DFT results

compound  symmetry  method  result
Ti3Te5  P-1  r²SCAN+rVV10  resistivity times mean free path along worst axis 87.7 ×10⁻¹⁶ Ω m²; spin polarisation of current 18 %
SrLa2Si6  P6/mmm  r2SCAN meta-GGA  colour CIELAB (L*) 81; colour CIELAB (a*) 0.00; colour CIELAB (b*) 10; colour CIELAB (C*) 10
NaGeAs3  P21/m  r²SCAN+rVV10  field gradient Vzz (Na) -0.84 ×10²¹ V/m²; field gradient's asymmetry (Na) 0.17; quadrupole coupling size (Na) 2.12 MHz; highest NQR line (Na) 1.06 MHz; field gradient Vzz (Ge) -10.5 ×10²¹ V/m²; field gradient's asymmetry (Ge) 0.07
Ag3(SO4)F  P-43m  r2SCAN meta-GGA  elastic constant (C11) 81.0 GPa; elastic constant (C12) 70.4 GPa; elastic constant (C44) 9.1 GPa
Li2Pb3US6  C2/m  HSE06 hybrid DFT  calculated least direct gap 2.34 eV
ZrPd2Pt  P4/mmm  r2SCAN meta-GGA  elastic constant (C11) 304 GPa; elastic constant (C12) 172 GPa; elastic constant (C13) 148 GPa; elastic constant (C33) 300 GPa; elastic constant (C44) 105 GPa; elastic constant (C66) 121 GPa
FrScF4  Cmcm  r2SCAN meta-GGA  mean electron effective mass 1.90 electron masses
Rb3VTe2Se2  Fmm2  r²SCAN+rVV10  calculated least direct gap 1.10 eV; calculated band gap with spin-orbit coupling 1.02 eV
PuPd2Si2  I4/mmm  r2SCAN meta-GGA  unscreened plasma energy of free electrons 3.22 eV; lowest plasmon 15.61 eV; plasmonic quality −ε1/ε2 at 633 nm 0.26; sunlight absorbed by an opaque piece 42 %; daylight through a 10 nm film 36 %; mean interband ε2 from 800 to 2500 nm 42
La4Zn3O9  Pnma  r2SCAN meta-GGA  electron density of states mass 1.2 m_e; effective density of conduction states at 300 K 3.1e+19 per cm³; distance to the next conduction band 0.00 eV; hole mass 0.79 m_e; hole density of states mass 2.1 m_e; effective density of valence states at 300 K 7.7e+19 per cm³
Mg4NF5  C2/m  r²SCAN shifted to the HSE06 gap  onset of direct absorption at 1 per μm 4.28 eV; calculated onset above band gap 0.69 eV; onset of direct absorption at 10 per μm 7.72 eV; direct absorption at 589 nm 0.00 per μm; efficiency of an ideal solar cell 0.5 μm thick by direct absorption 0.4 %
MnSc2ZrS6  R3  r2SCAN meta-GGA  energy above hull 56 meV/atom; cohesive energy 5.28 eV/atom; density 3.39 g/cm³